DFT results

Calculations on an O vacancy in a stack of amorphous HfO2 and amorphous SiO2 between TiN(001) electrodes with 1.7 more O per nm² (11.4 Å from the electrode's outer plane at interface 1 (with the amorphous HfO2) and 0.8 Å from the boundary between the oxides, in the amorphous HfO2, at a site bonded to 2 Hf + 1 Si, 8.6×10¹³ per cm²) with r²SCAN (remark: one site in one model) yield a charge state of the defect when the electrode sets the Fermi level of 0.00 e, a number of electrons transferred from the defect to the electrode (Bader) of 0.00 and a minimum Si–Hf separation across the vacancy of 2.94 Å. Calculations on the reaction Si-H* + Si2Cl6 → Si-Cl* + SiH(SiCl3)Cl2 (ligand's swap with surface hydrogen; SiCl3 = trichlorosilyl) on H-terminated Si(100)-(2×1) with one H per dimer atom (1.18 nm² cell) with RPBE//r²SCAN+rVV10 (remark: not checked against measurements) yield a reaction barrier with respect to the adsorbed initial state of 1.51 eV, a transition state energy ETS referenced to the non-interacting reactants of 2.07 eV, a reverse energy barrier from the product state before desorption of 1.76 eV and an effective activation barrier E_eff (maximum height of any state above any preceding state, desorption included) of 2.07 eV. With rev-vdW-DF2 on r²SCAN+rVV10 geometries, we obtain for the reaction Si-O + H2 → Si-H + H-O of one molecule with one Si-O bond in Si₃₂P₄O₇₄ supercell representing PSG with Si/P = 8 (at one 1.62 Å bond picked as typical, with the attacked Si bonded to 4 O, and the leaving O to 2 Si at an angle of 148° to the bond) (remark: the same calculation in r2SCAN+rVV10 missed its lab check on reaction energies; the glass is a bond-switching model) a reaction energy relative to the gas-phase molecule and the pristine glass (negative = exothermic) of 1.37 eV. With ωB97X-D3(BJ), we obtain for gaseous In(CH3)Cl2 a μ of 3.75 D. With PBEsol ΔSCF on r²SCAN+rVV10 geometries, we obtain for a Ru atom (in a molecule with no bond to the surface; bonded to 8 C) of intact adsorbed RuCpEt(CO)2 on OH-terminated amorphous SiO₂ (4.1 OH nm⁻²) (coverage 0.69 per nm²) (remark: its lab check passed, but had no case like this; one small patch, and a learned potential made the glass; the surface is metastable, as it has a lower form; its calibration, in a metal, may not carry over; less sure for a transition metal in a compound) a Ru 3d5/2 binding energy (referenced to the vacuum level of the adsorbate-free surface, calibrated to one measured line) of 286.63 eV. Calculations on MoO₂(H₃SiO₄)(OH)(H₂O)₂(aq) = MoO₃(H₃SiO₄)⁻ + 2 H₂O + H⁺ (ligand, in any protonation state: silicate) with r²SCAN-D4/SMD//B3LYP-D4 with 12 explicit outer waters (remark: the same calculation in ωB97M-V/SMD missed its lab check; the method's mean absolute error on like measurements is 2.6 log units) yield a pKa (25 °C) of 0.4. With harmonic transition-state theory on rev-vdW-DF2, we obtain for the surface reaction CH₃OH_ads → CH₃O_ads + H_ads on Al₃Sc(111), Al/Sc termination (remark: this method missed its lab check on barriers) a log10(kf/s⁻¹) at 200 °C of 8.6, a log10(kf/s⁻¹) at 300 °C of 9.4, a log10(kf/s⁻¹) at 400 °C of 9.9, a log10 of the reverse rate constant in s⁻¹ at 300 °C, per site at unit coverages of -1.9 and a log10 of the reactive sticking probability at 300 °C of 0.0. Calculations on tetragonal (P42/nmc) ZrO2 with Si on 6.25% of the cation sites (clamped to the polar phase's (001) plane at -1% biaxial strain, in its own lowest orientation, one quasi-random Zr30Si2O64 cell) with HSE06 on r²SCAN+rVV10 geometries (remark: not checked against measurements; the tetragonal cell is distorted, and is tetragonal only on average) yield a ΔE_HOMO relative to the polar Pca2_1 film, aligned at the anions of -0.20 eV and a CBM relative to the polar Pca21 film's CBM, anion-aligned of 0.26 eV.